Calculated properties

We ran r2SCAN+rVV10 + spin-orbit coupling on Ge_W point defect in suspended monolayer 2H-WSe2 (remark: such values missed their lab check) and found that its (-/2-) level relative to the valence band maximum is 1.53 eV, its (-/2-) level's depth below the conduction band minimum is -0.12 eV and its vacuum-aligned ε(-1/-2) is -3.56 eV.
We ran hybrid DFT (HSE06) on Te adatom on free-standing monolayer GaTe (remark: such values missed their lab check) and found that its (0/-) level relative to the valence band maximum is 2.33 eV, its (0/-) level's depth below the conduction band minimum is -0.16 eV, its vacuum-aligned ε(0/-1) is -3.40 eV, its (-/2-) level relative to the valence band maximum is 2.66 eV, its (-/2-) level's depth below the conduction band minimum is -0.49 eV and its vacuum-aligned ε(-1/-2) is -3.07 eV.